DFT results

crystal, symmetry, system, functional, remark, result
a-InGaZnO (In:Ga:Zn = 1:2:1), -, "In atom (bonded to 6 O; to 5 O without the defect; 3.87 Å from the defect) at an O vacancy (charge +2; the missing O was bonded to 2 In and 1 Ga; nearest metals Ga at 2.0 Å, In at 2.0 Å, In at 2.9 Å, In at 3.4 Å and Ga at 3.5 Å)", DFT-r2SCAN, "such values missed their lab check, which had only other elements; a learned potential made the glass; includes a lasting rearrangement of the glass", quadrupole coupling C_Q of ¹¹⁵In 201 MHz; field-gradient asymmetry η 0.83
"substitutional silicon (Si_Zn) near the interface in an amorphous HfO2-on-InGaZn4O7 stack, both layers amorphous", -, 2.3 Å from interface 1 on the amorphous InGaZn4O7 side, DFT-r2SCAN, one site in one model; shallow levels aren't counted, stable charge across the gap of amorphous InGaZn4O7 2 e
"Mo(110), with half a layer of O in threefold hollows (2×1)", -, "N atom (bonded to 2 C and Zr, and to Mo of the surface; one of 3 alike) of intact adsorbed ZrCp(NMe2)3, coverage 0.89 per nm²", r2SCAN ΔSCF on r2SCAN+rVV10 geometries, "its lab check passed, but had no case like this; at best metastable, as a reacted form is lower", "core-level N 1s binding energy (from the Fermi level, calibrated to one measured line) 397.89 eV"
amorphous indium-zinc oxide (1:3 In:Zn), -, "O atom (neighbours Zn at 1.96 Å (which has 4 O), Zn at 1.97 Å (4 O), Zn at 2.04 Å (4 O), In at 2.10 Å (6 O)), quenched structure 3, no defects, broadening of 1 eV, energy axis shifted so the ZnO peak matches experiment", r2SCAN with half a core hole, not checked against measurements; a learned potential made the glass, peak cross-section of the O K-edge absorption (1st of 2 peaks) 0.76 Mb; peak cross-section of the O K-edge absorption (2nd of 2 peaks) 1.10 Mb
Heusler Au2ZrIn, "Fm-3m, no. 225", -, r2SCAN + Boltzmann transport with electron-phonon scattering, this method missed its lab check, "phonon-limited resistivity at 295 K 24.4 μΩ cm; electron mean free path at 295 K, as ρλ over the phonon-limited resistivity 5.96 nm"
a-InGaZnO (In:Ga:Zn = 4:1:1), -, "In atom (bonded to 5 O; to 6 O without the defect; 2.45 Å from the defect) at an O vacancy (charge +2; the missing O was bonded to 2 In and 2 Ga; nearest metals Ga at 2.2 Å, In at 2.3 Å, In at 2.5 Å, Ga at 2.8 Å and Zn at 3.3 Å)", DFT-r2SCAN, "not checked against measurements; a learned potential made the glass; includes a lasting rearrangement of the glass; without the cell's charged background, about 0.2 eV higher per unit of positive charge; with the core hole its sign may differ", initial-state In 1s binding-energy shift (relative to its element's mean in the defect-free film) 0.72 eV; initial-state In 1s binding-energy shift (relative to the same atom without the defect) 0.42 eV
RuO(NH3)(H2O)4²⁺ (aq), -, "octahedral structure, 2S + 1 = 3", ωB97M-V/SMD//B3LYP-D4 with no outer waters, -, HOMO energy -9.771 eV; LUMO energy (may be a diffuse state) -0.730 eV; continuum solvation energy -1019.5 kJ/mol; dipole moment (about the center of mass) 14.15 D
SiCl2N(CH3)2* → SiClN(CH3)2* + Cl* on the Si-terminated C54-TiSi2(111) surface, -, -, rev-vdW-DF2, not checked against measurements, reaction energy (each species adsorbed separately) 0.37 eV
OH-terminated amorphous SiO2 (4.1 OH nm⁻²), -, "reaction O-H* + HfCp(NMe2)3 → O-Hf(C5H5)(NMe2)2* + HNMe2 (HfCp(NMe2)3 = (cyclopentadienyl)tris(dimethylamido)hafnium) at a full inhibitor layer of HCOOH (bound by HCOOH + OH* → CHO2* + H2O; 4.1 per nm²), less one molecule per cell,, supercell area 1.45 nm², p_gas = 10 Pa", transition-state theory on ωB97M-V//r2SCAN+rVV10, "not checked against measurements; from a constrained structure, not a true saddle; one patch of a glass that a learned potential made; other bonds change too; the slab has a lower form; with estimated vibrations", "log10 of the net rate per site in s⁻¹, ignoring competing reactions (150 °C) 4.1; log10 of the net rate per site in s⁻¹, ignoring competing reactions (250 °C) 4.1; log10 of the net rate per site in s⁻¹, ignoring competing reactions (350 °C) 4.0"
Mo in place of one Ni atom 0.7 Å below the Ni-terminated δ-Ni2Si(100) surface, -, axes b < a < c, BEEF-vdW on rescaled rev-vdW-DF2 geometries, the same calculation in rev-vdW-DF2 missed its lab check on pure metals, "segregation energy (from the like site 3.8 Å deep, negative if this site is favored) 0.61 eV"
"Si(100)-(2×1):H,NH2 with one of each on every dimer and all NH2 along the same edge of the row", -, "surface N atom (bonded to 2 H and Si, and to Hf of the adsorbate; 0.1 Å above the adsorbate-free surface's top heavy atom) beside the adsorbed product of the step N-H* + HfCl4 → N-HfCl3* + HCl, adsorbed at an areal density of 0.85/nm²", PBEsol ΔSCF on r2SCAN+rVV10 geometries, "its lab check passed, but had no case like this; the product may have lower forms", "core-level N 1s binding energy (from the vacuum level of the adsorbate-free surface, calibrated to one measured line) 403.40 eV"
hafnium on the gallium site with added hydrogen near the interface of a-HfO2 on a-InGa3Zn2O8, -, 2.8 Å from interface 1 on the amorphous InGa3Zn2O8 side, DFT-r2SCAN, one site in one model; includes a wider rearrangement of the stack; not checked against measurements, passivation reaction energy (negative if exothermic) exchanging atoms with H2 molecules (Fermi level at mid-gap of amorphous InGa3Zn2O8) -1.89 eV
"180° polarization domain wall on the (010) plane of orthorhombic Hf0.982Si0.018O2 (space group No. 29, Pca2_1)", -, "tetragonal pattern in antiphase across the wall, in-register polar layers, local Pbca (space group 61) arrangement, 168-site random-alloy model, one configuration only", r2SCAN+rVV10, -, lattice constant a (of a single domain) 5.241 Å; lattice constant b (of a single domain) 5.007 Å; lattice constant c (of a single domain) 5.038 Å
"h-BN-like AlN with 16.7% Gd substitution on the cation sublattice, layers constrained to be planar", -, "in-plane cell vectors of the wurtzite phase's (0001) plane scaled by -1% biaxial strain, one special quasi-random Al40Gd8N48 cell", DFT-PBEsol, not checked against measurements, lattice constant a 3.202 Å; lattice constant c 4.810 Å
an isolated pair of neutral Mg and Br atoms, -, "lowest electronic state found, relative to the separate atoms", scalar-relativistic MP2, not checked against measurements, interaction energy (0.2 Å apart) 8042.3 eV; interaction energy (0.25 Å apart) 5049.5 eV; interaction energy (0.3 Å apart) 3304.4 eV; interaction energy (0.35 Å apart) 2243.1 eV; interaction energy (0.4 Å apart) 1580.8 eV; interaction energy (0.45 Å apart) 1154.6 eV
the gas-phase dissociation Al(allyl)3⁺ (rearranged) → Al(allyl)2⁺ + allyl, -, -, ωB97M-V//ωB97X-D3(BJ), not checked against measurements, dissociation energy at 0 K 0.87 eV